Simulation summary

cubic indium phosphide (F-43m, No. 216), substitutional magnesium on the indium site, in the growth that favours it most, with chemical potentials relative to the elements of -1.23 eV for Mg and -0.52 eV for In | r2SCAN+rVV10 with HSE06 band edges + a hydrogenic model with r2SCAN's band mass (remark: not checked against measurements) | formation energy in the 0 charge state with the Fermi level at the valence band maximum: 1.20 eV